First-principles data

At the DD-PBE0 on HSE06 geometries level, the complex formed by a fluorine substitutional on carbon and a carbon vacancy defect in 4H-SiC [P6_3mc] (4H polytype, charge 0, spin 1/2, on the quasi-cubic site of C and the quasi-cubic site of C, about C1 symmetry, nucleus: Si with 4 C at 1.87 to 1.89 Å, 2.9 Å from the atom with the most spin) (remark: the isotropic part lacks core polarization) shows a ²⁹Si a_iso of -32.5 MHz and a ²⁹Si anisotropic HFCC A_aniso (A∥ = A_iso + 2A_aniso) of -1.76 MHz.